DFT results

r2SCAN+rVV10 with HSE06 band edges run on orthorhombic Ba₂ZnSb₂(110)/rhombohedral RbTbSe₂(101̄4) junction, fit 2 (remark: 4f levels left out) finished: band offset VBM(Ba₂ZnSb₂) − VBM(RbTbSe₂) = 2.15 eV, band offset CBM(Ba₂ZnSb₂) − CBM(RbTbSe₂) = 0.231 eV
r2SCAN+rVV10 with HSE06 band edges run on F-43m BeTe(110) on P-43m Cu3VSe4(110) finished: band offset VBM(BeTe) − VBM(Cu₃VSe₄) = 0.157 eV, band offset CBM(BeTe) − CBM(Cu₃VSe₄) = 0.844 eV